1. KB2C4N (P1), (001) surface: r2SCAN+rVV10 surface energy per unit area 0.41 J/m2
2. (10-14)-oriented Sc2CO surface (R-3m): r²SCAN surface energy per unit area 1.29 J/m2
3. (101)-oriented PtRuP8F24 surface (Amm2): r2SCAN+rVV10 (remark: perhaps lowered by a distortion) surface energy per unit area 0.11 J/m2
4. Mg3Ni2 (Cmmm), (110) surface, no spin: r²SCAN surface energy per unit area 0.81 J/m2
5. TlBa15W7TcO40 (Cm), (001) surface: r²SCAN surface energy per unit area 0.49 J/m2
6. (210)-oriented Sc3MgN surface (Pm-3m): r2SCAN+rVV10 surface energy per unit area 1.78 J/m2
7. Ti2Fe2Os2AlSb (P-4m2), (113) surface, no spin: r²SCAN surface energy per unit area 2.66 J/m2
8. (113)-oriented ordered Rh2ZnSn0.5Ge0.5 surface (P4/mmm): r2SCAN+rVV10 surface energy per unit area 1.73 J/m2
9. (100)-oriented BAsSe3 surface (P21/c): r2SCAN+rVV10 surface energy per unit area 0.11 J/m2
10. NiGa3 (P-3m1), (10-10) surface, no spin: r²SCAN surface energy per unit area 1.05 J/m2
11. (001)-oriented LiLa3SnTe3 surface (P21/m): r²SCAN surface energy per unit area 0.17 J/m2
12. (102)-oriented chalcopyrite MgSnP2 surface: r2SCAN+rVV10 surface energy per unit area 0.93 J/m2
13. NaMg2GaTe4 (I-42m), (110) surface: r2SCAN+rVV10 surface energy per unit area 0.43 J/m2
14. (H3O)UO2(HSeO3)(SeO4) (P21/c), (001) facet: r2SCAN+D4 (remark: perhaps lowered by a distortion) surface energy per unit area 0.47 J/m2
15. (102)-oriented YIrZn surface (Pnma): r²SCAN surface energy per unit area 1.38 J/m2
16. (001)-oriented ordered Cu3Ta0.2Nb0.8S4 surface (P-4): r²SCAN surface energy per unit area 0.52 J/m2
17. (001)-oriented SrB2O4 surface (Pbcn): r2SCAN+rVV10 surface energy per unit area 0.50 J/m2
18. (001)-oriented Li2Mo3Te4 surface (P-1): r2SCAN+rVV10 surface energy per unit area 0.48 J/m2
19. (001)-oriented Zr6Ni7Sn6 surface (C222): r²SCAN surface energy per unit area 1.87 J/m2
20. (010)-oriented BiSe surface (Cmcm): r2SCAN+D4 (remark: perhaps lowered by a distortion) surface energy per unit area 0.22 J/m2
21. FeO(ClO4) (C2/c), (010) facet: r2SCAN+U+rVV10 surface energy per unit area 0.28 J/m2
22. (110)-oriented Zn17Ti15N32 surface (P1): r²SCAN surface energy per unit area 1.33 J/m2
23. (310)-oriented Zr2MoSi2 surface (P4/mbm): r²SCAN surface energy per unit area 2.39 J/m2
24. (11-20)-oriented In20Sn3N24 surface (P31m): r²SCAN surface energy per unit area 1.41 J/m2